DFT results

Compound, Case, Method, Remark, Result
4H-carborundum, "Nᵢ-Nᵢ complex, global-minimum configuration found for each charge state", r²SCAN, not checked against measurements, lowest principal value of the force dipole tensor at defect charge q = 0 (positive when it dilates the crystal) 9.8 eV; intermediate eigenvalue of the elastic dipole tensor in charge state 0 (positive for lattice expansion) 17.5 eV; largest principal value of the elastic dipole tensor in charge state 0 (positive for lattice expansion) 52.5 eV
amorphous In-Ga-Zn oxide (In:Ga:Zn = 1:2:1), "O atom (bonded to 2 Ga and 1 Zn; 2.99 Å from the defect) at interstitial H (charge -1; as H on metal; nearest metals Ga at 1.6 Å, Ga at 2.7 Å, Ga at 2.9 Å, Zn at 3.2 Å and Zn at 3.4 Å)", LAK on r²SCAN geometries, such values missed their lab check; a learned potential made the glass; usually not the lowest form at this charge, ¹⁷O quadrupole coupling C_Q (eQV_zz/h) 3.94 MHz